Simulation summary

clean GaN(0001) 2x2, Ga adatom model, neutral Sn atom on Ga's site, 1.05 nm² cell by r2SCAN+rVV10 (remark: this method missed its lab check; includes a rearrangement of the surface; the polar slab has an unscreened field) → segregation energy from the fifth atomic layer to an adatom's place (negative if favourable) -3.11 eV
Al₂Cu (I4/mcm, No. 140), Brᵢ, most stable site, Br next to 4 Al and 4 Cu, host Al displaced off the lattice sites, Br taken from HBr with release of H2 by PBEsol on rescaled r2SCAN geometries (remark: not checked against measurements; the small cell strains the interstitial, raising its energy) → heat of solution without zero-point correction 2.85 eV, solution energy including r2SCAN zero-point energy 2.85 eV
amorphous mixed oxide of indium, gallium and zinc in the atomic proportions 2:1:2, Zn atom (bonded to 4 O; 2.31 Å from the defect) at interstitial H (charge -1; as a hydroxyl; nearest metals Zn at 2.3 Å, Zn at 2.4 Å, In at 2.5 Å, In at 2.7 Å and In at 3.3 Å) by HSE06 on r2SCAN geometries (remark: such values missed their lab check; a learned potential made the glass; metals trap two of the electrons, and in HSE06 such forms are almost never as stable as charge +1; includes a lasting rearrangement of the glass; the sign means little, as η is near 1) → ⁶⁷Zn quadrupolar coupling constant C_Q 21.7 MHz
amorphous mixed oxide of indium, gallium and zinc in the atomic proportions 3:1:2, O atom (bonded to 3 In; 2.68 Å from the defect) at interstitial H (charge -1; as H on metal; nearest metals Ga at 1.6 Å, In at 2.2 Å, Zn at 3.2 Å, Zn at 3.3 Å and Zn at 3.3 Å) by r²SCAN (remark: such values missed their lab check; a learned potential made the glass; usually not the lowest form at this charge) → NQCC C_Q for ¹⁷O 5.29 MHz, asymmetry parameter η of the electric field gradient tensor 0.58
zinc-blende AlAs (F-43m, No. 216), P_{Al}, neutral by GGA-PBEsol (remark: from a small supercell, whose images affect the defect strongly; the force constants are rough) → k_stretch(P–As) for the 4 nearest As atoms 3.2 eV/Å²
reactant complex of the gas-phase ligand exchange Ru(C2H5)Cp(CO)2 + Al(CH3)2Cl → RuCpCl(CO)2 + Al(C2H5)(CH3)2, singlet by PW6B95-D3(BJ)//ωB97X-D3(BJ) (remark: not checked against measurements) → enthalpy relative to the separated reactants at 298 K -44.4 kJ/mol
RuAl (Pm-3m), Li migration by the vacancy mechanism, on Ru's site, paired with a vacancy of Ru by r²SCAN (remark: not checked against measurements) → vacancy–solute binding energy, positive for attraction 0.29 eV
antiphase boundary on (0 0 1) with displacement vector 1/2[1 0 0] in fluorite NiSi2 by r²SCAN → areal excess volume -0.13 Å, d_min(Si-Si) 2.27 Å, minimum Si-Ni internuclear distance 2.28 Å, d_min(Ni-Ni) 2.62 Å
Si(110):H, one H on each top Si atom, after substituting Cl for 7.2 H per nm², reaction H(surface) + 1/2 Cl2(g) → Cl(surface) + 1/2 H2(g), 1.25 nm² cell by HSE06//r2SCAN+rVV10 (remark: r2SCAN+rVV10 missed its lab check on metals) → mean energy of reaction for building up this coverage from zero -1.45 eV
non-crystalline HfO₂ with 6.7 surface OH groups per square nanometer, reaction O-[C5H13O2Si]* + MoO2Cl2 → O-MoOCl2(O[C5H13O2Si])* at a full inhibitor layer of trimethoxy(propyl)silane (bound by Si(nPr)(OMe)3 + H* → SiC5H13O2* + CH4O; 2.5 per nm²), 1.19 nm² cell by HSE06-D3(BJ)//r2SCAN+rVV10 (remark: not checked against measurements; an unconfirmed saddle; one patch of a glass that a learned potential made) → transition-state energy referenced to the reactants at infinite separation 0.68 eV, ETS − EIS, with the adsorbed state as initial state (IS) 1.17 eV
a-Al₂O₃/a-InGaZnO₄ stack, In atom (bonded to 4 O at 2.02 to 2.14 Å; 3.1 Å from the defect's centre; 0.7 Å into the amorphous InGaZnO4 from the interface) at an O vacancy with added N (charge +3; spin moment 2 μB; 2.7 Å into the amorphous InGaZnO4 from the interface) in a stack by HSE06 ΔSCF (remark: atoms' shifts narrowly missed their lab check; one small model of the interface; the mean of any spin-split line; includes a wider rearrangement of the stack; atoms move off their sites) → In 3d binding energy shift relative to the average inside the defect-free amorphous InGaZnO₄ 1.56 eV
aqueous equilibrium [Fe(H2O)6]²⁺ + C2H4O7P2⁴⁻ ⇌ [Fe(C2H4O7P2)(H2O)4]²⁻ + 2 H2O, ligand, in any protonation state: 1-hydroxyethane-1,1-diphosphonate by ωB97M-V/SMD//B3LYP-D4 with 12 explicit outer waters (remark: this method missed its lab check; the method's mean absolute error on like measurements is 1.8 log units) → log10 K_assoc at T = 25 °C 15.0, standard free energy of reaction (ΔG°_r, 25 °C) -85.4 kJ/mol
2H-WS₂ (P6₃/mmc, No. 194), Al_{W}, with the pure elements as reservoirs by HSE06 (remark: a lower state may be missing; a hybrid suits this metal reservoir poorly; not checked against measurements) → formation energy with the Fermi level at midgap 2.71 eV, thermodynamically stable charge state at EF = E_VBM + Eg/2 -1 e, defect formation energy at the valence band maximum (q = 0) 3.18 eV, defect formation energy at the valence band maximum (q = -1) 3.51 eV
non-crystalline InGaZnO₄, In atom (bonded to 5 O; to 6 O without the defect; 2.49 Å from the defect) at an O vacancy holding two H (charge 0; as two H on metals; the missing O was bonded to 1 In, 1 Ga and 1 Zn; nearest metals Ga at 1.9 Å, Zn at 2.3 Å, In at 2.5 Å, Ga at 2.8 Å and Ga at 3.1 Å) by r²SCAN (remark: not checked against measurements; a learned potential made the glass; includes a lasting rearrangement of the glass; with the core hole its sign may differ) → ΔEB(In 1s, initial state) with respect to the pristine-film In average 0.41 eV, initial-state In 1s core-level shift (CLS) from the same atom's binding energy in the pristine structure 0.37 eV
aqueous half-reaction [WO4]²⁻ + 2 H2O + H⁺ + e⁻ ⇌ [WO(OH)5]²⁻ by PBE0-D3(BJ)/SMD//B3LYP-D4 with no outer waters (remark: the same calculation in ωB97M-V/SMD missed its lab check; the method's mean absolute error on like measurements is 0.38 V) → standard redox potential (vs. SHE) -1.33 V
TiSi₂ thermal ALD with sequential Ti(CH₃)Cl₃ and SiH₂I₂ pulses on Si-terminated C54-type TiSi₂(111), doses: 10 Pa for 2 s then 100 Pa for 10 s, with 5 s purges by a mean-field microkinetic model on r2SCAN+rVV10//rev-vdW-DF2 (worse than guessing on published processes) (remark: this model missed its lab check; the model has no sink for the precursor's carbon, so any that stays limits growth; saturation is unsure, as dense layers rebuild the surface; no growth of TiSi2, with solid SiC favoured; that may be false, as this functional puts deposition too far uphill) → net GPC (Si, 400 °C) 0.00 atoms/nm², net GPC (Ti, 400 °C) 0.00 atoms/nm²
amorphous mixed oxide of indium, gallium and zinc in the atomic proportions 3:1:1, O atom (bonded to 3 In and 1 Ga; 2.93 Å from the defect) at an O vacancy holding one H (charge +1; as H on metal; the missing O was bonded to 3 In and 1 Ga; nearest metals Ga at 2.0 Å, In at 2.3 Å, In at 2.4 Å, In at 2.5 Å and In at 2.9 Å) by r²SCAN (remark: such values missed their lab check; a learned potential made the glass) → NQCC C_Q for ¹⁷O 2.50 MHz, asymmetry parameter η of the electric field gradient tensor 0.69
Sb in place of one Co atom in the top plane of the ferromagnetic Co(0001) surface by RPBE on rescaled rev-vdW-DF2 geometries (remark: the same calculation in rev-vdW-DF2 missed its lab check on pure metals) → ΔE for host + SbH₃(g) → host with Sb replacing one Co + 3/2 H₂(g) + Co(s, ferromagnetic) -2.30 eV, energy of segregation from the corresponding site 4.0 Å deep to this site (negative if favorable) -2.07 eV
the gas-phase reaction Si(vinyl)Cl3 → SiHCl3 + C2H2 by PBE0-D3(BJ) (remark: not checked against measurements) → enthalpy of activation, ΔH‡, at T = 298 K for one step 371.6 kJ/mol, entropy of activation at 298 K and 1 bar (one step) -6 J/(mol K)
dual cation-doped m-Hf₀.₅Zr₀.₅O₂ (P21/c) with Al on 3.12% and Sc on 3.12% of cation sites and charge-compensating vacancies on 1.56% of O sites, stress-free, one quasi-random Hf15Zr15AlScO63 cell by r²SCAN (remark: not checked against measurements) → shortest cell edge in the pseudocubic setting 5.136 Å, median of the three pseudocubic lattice parameters 5.187 Å, longest pseudocubic lattice constant 5.293 Å
the gas-phase dissociation Si(SiMe3)F2 → SiF2 + SiMe3 by CCSD(T)//ωB97X-D3(BJ) (remark: not checked against measurements) → D_0 1.35 eV
hexagonal close-packed Ru, oxygen diffusing interstitially, path: the lowest for long-range travel along one line by GGA-PBEsol (remark: this method missed its lab check) → activation volume for migration (positive when the barrier increases with pressure) 0.2 Å³, strain derivative of the migration barrier for biaxial strain in the (001) plane (tensile positive) -309 meV/%, slope of the hopping barrier versus tensile strain for uniaxial loading along [100] -114 meV/%
N_O in amorphous In-Ga-Zn-O (In:Ga:Zn = 1:1:2), at an O site originally bonded to Ga at 1.86 Å, Ga at 1.88 Å, Zn at 1.99 Å by HISS (remark: a learned potential made the glass; not checked against measurements, and a related check on crystals missed; one site in one model; includes a lasting rearrangement of the glass) → E_CBM - E(+1/-1) 1.56 eV, E(+1/-1) - E_VBM 1.78 eV
gas-phase reaction Mo((CH3)3CN)2(N(CH3)2)2 → Mo(CH3C(CH3)N)((CH3)3CN)(N(CH3)2)2 + CH3 by r2SCAN-D4//PBE0-D3(BJ) (remark: not checked against measurements) → molar reaction enthalpy at 298 K 238.4 kJ/mol